Simulation summary

When monoclinic Cs$_{2}$CdZnO$_{3}$ (space group Pc, No. 7) ((100) in-plane biaxial strain of +1%) is calculated with DFT-PBEsol, the hole effective mass (harmonic mean over directions) is 1.722 m₀, the elastic strain energy is 0.964 meV per atom and the average in-plane stress (tensile positive) is 1.045 GPa.

When monoclinic Sn$_{4}$S$_{2}$TeSe (space group Pm, No. 6) ((001) in-plane biaxial strain of -1.2%) is calculated with rVV10, the hole effective mass (harmonic mean over directions) is 0.560 m₀, the elastic strain energy is 1.869 meV per atom and the average in-plane stress (tensile positive) is -0.885 GPa.

We ran PBE+D3(BJ) on tetragonal ordered Na$_{0.5}$Li$_{0.5}$H (space group P4/mmm, No. 123) ((001) in-plane biaxial strain of +2%) and found that its hole effective mass (harmonic mean over directions) is 0.697 m₀, its elastic strain energy is 1.795 meV per atom and its average in-plane stress (tensile positive) is 1.371 GPa.

We ran DFT-PBE on cubic MgCdAl$_{4}$O$_{8}$ (space group F$\bar{4}$3m, No. 216) and found that its hole effective mass (harmonic mean over directions) is 1.078 m₀.

When LiH2OCl (space group Cmcm) is calculated with DFT-PBE (remark: doubtful), the hole effective mass (harmonic mean over directions) is 1.678 m₀.

When Ga5AlN6 (space group Cm) (+4.5% biaxial strain in the (100) plane) is calculated with DFT-PBE, the hole effective mass (harmonic mean over directions) is 0.376 m₀, the elastic strain energy is 49.72 meV per atom and the average in-plane stress (tensile positive) is 14.50 GPa.

When Sr2TiSnO6 (space group P4/mmm) (at 7.5 GPa) is calculated with DFT-r2SCAN (remark: doubtful), the hole effective mass (harmonic mean over directions) is 1.099 m₀.

When rhombohedral CaBi$_{2}$SnO$_{6}$ (space group R$\bar{3}$, No. 148) (+1.5% biaxial strain in (0001), no Poisson relaxation) is calculated with AM05 (remark: doubtful), the hole effective mass (harmonic mean over directions) is 4.088 m₀.

We ran rev-vdW-DF2 on Ge8SSe7 (space group Cm) (-1.5% uniaxial strain along [010]) (remark: doubtful) and found that its hole effective mass (harmonic mean over directions) is 0.395 m₀.

When tetragonal Bi$_{2}$ScAlO$_{6}$ (space group P4/mmm, No. 123) is calculated with DFT-r2SCAN (remark: doubtful), the hole effective mass (harmonic mean over directions) is 1.457 m₀.

When monoclinic In$_{4}$Ga$_{4}$SSe$_{7}$ (space group Pm, No. 6) (under uniaxial strain of +1.2% in the [010] direction) is calculated with PBE+D3(BJ), the hole effective mass (harmonic mean over directions) is 0.140 m₀, the elastic strain energy is 0.721 meV per atom and the uniaxial stress (+ tensile, − compressive) is 0.776 GPa.

When trigonal ordered In$_{0.25}$Ga$_{0.75}$Se (space group P3m1, No. 156) is calculated with r2SCAN+D3(BJ), the hole effective mass (harmonic mean over directions) is 0.288 m₀.

We ran DFT-r2SCAN on an ultrathin sheet of InF (remark: doubtful) and found that its hole effective mass (harmonic mean over directions) is 0.658 m₀.

When Pb2Cd3S4Se (space group Imm2) (-0.75% biaxial strain in the (001) plane) is calculated with DFT-PBEsol, the hole effective mass (harmonic mean over directions) is 0.866 m₀, the elastic strain energy is 0.384 meV per atom and the average in-plane stress (tensile positive) is -0.224 GPa.

We ran DFT-PBE on rhombohedral ordered AlP$_{0.5}$As$_{0.5}$ (space group R3m, No. 160) and found that its hole effective mass (harmonic mean over directions) is 0.277 m₀, its G$_{H}$ is 43.31 GPa, its aggregate Young's modulus Y (VRH) is 108.9 GPa, its elastic stiffness coefficient c$_{11}$ is 140.3 GPa and its elastic stiffness coefficient c$_{12}$ is 46.07 GPa.

We ran GLLB-SC on monoclinic Ta$_{3}$VO$_{10}$ (space group Pm, No. 6) (at a pressure of 5 GPa) and found that its hole effective mass (harmonic mean over directions) is 2.952 m₀.

When tetragonal Na$_{5}$AuO$_{2}$S (space group P4/mmm, No. 123) is calculated with GLLB-SC, the hole effective mass (harmonic mean over directions) is 1.637 m₀.

When trigonal Si$_{6}$GeC$_{5}$ (space group P31m, No. 157) (uniaxially strained by +3% along [11$\bar{2}$0], zero transverse strain) is calculated with DFT-r2SCAN, the hole effective mass (harmonic mean over directions) is 0.510 m₀ and the uniaxial stress (+ tensile, − compressive) is 11.85 GPa.

We ran DFT (LDA) on tetragonal Na$_{3}$NbO$_{8}$ (space group I$\bar{4}$2m, No. 121) (remark: doubtful) and found that its hole effective mass (harmonic mean over directions) is 5.468 m₀.

We ran DFT-PBE on monoclinic ordered Sn$_{0.5}$Si$_{0.5}$O$_{2}$ (space group C2, No. 5) (uniaxially strained by +1.5% along [010], zero transverse strain) and found that its hole effective mass (harmonic mean over directions) is 1.918 m₀, its elastic strain energy is 0.454 meV per atom and its uniaxial stress (+ tensile, − compressive) is 0.880 GPa.

When cubic BaTiO$_{3}$ (space group Pm$\bar{3}$m, No. 221) (at a pressure of 4.5 GPa) is calculated with DFT-PBE (remark: doubtful), the hole effective mass (harmonic mean over directions) is 1.153 m₀.

We ran DFT-PBEsol on monoclinic Ga$_{3}$AlP$_{3}$As (space group Cm, No. 8) ((010) in-plane biaxial strain of -1.5%) (remark: doubtful: the result may have an error that comes from the set-up or the analysis) and found that its hole effective mass (harmonic mean over directions) is 0.236 m₀.

When orthorhombic AgTlTe (space group Pnma, No. 62) is calculated with DFT-PBEsol (remark: doubtful), the hole effective mass (harmonic mean over directions) is 0.488 m₀.

We ran DFT-r2SCAN on thortveitite-type Mg$_{2}$As$_{2}$O$_{7}$ (under uniaxial strain of -1% in the [100] direction) and found that its hole effective mass (harmonic mean over directions) is 1.430 m₀, its elastic strain energy is 0.527 meV per atom and its uniaxial stress (+ tensile, − compressive) is -1.202 GPa.

We ran DFT-PBE on ilmenite NiTiO$_{3}$ (under uniaxial strain of -2.4% in the [1$\bar{1}$00] direction) (remark: doubtful) and found that its hole effective mass (harmonic mean over directions) is 1.726 m₀.

We ran DFT-PBEsol on ScBi2FeO6 (space group R3) and found that its hole effective mass (harmonic mean over directions) is 3.092 m₀ and its highest spin moment of any atom is 3.938 μB.

When CdSn2GeO4 (space group Cm) is calculated with DFT-PBEsol, the hole effective mass (harmonic mean over directions) is 1.564 m₀.

We ran r2SCAN+D3(BJ) on monoclinic HfSSe (space group C2/m, No. 12) and found that its hole effective mass (harmonic mean over directions) is 0.283 m₀.

We ran DFT-PBEsol on orthorhombic YPb$_{2}$TaO$_{6}$ (space group Amm2, No. 38) (under uniaxial strain of +4.5% in the [010] direction) and found that its hole effective mass (harmonic mean over directions) is 0.780 m₀.

When rhombohedral GaAlO$_{3}$ (space group R$\bar{3}$, No. 148) (under uniaxial strain of -1.2% in the [0001] direction) is calculated with DFT (LDA), the hole effective mass (harmonic mean over directions) is 1.619 m₀.

When orthorhombic MgZnSn$_{4}$O$_{10}$ (space group Amm2, No. 38) ((001) in-plane biaxial strain of -1%) is calculated with DFT-r2SCAN (remark: doubtful), the hole effective mass (harmonic mean over directions) is 1.526 m₀.

When hexagonal Ga$_{2}$AlN$_{3}$ (space group P6$_{3}$mc, No. 186) is calculated with DFT-PBEsol, the hole effective mass (harmonic mean over directions) is 0.570 m₀.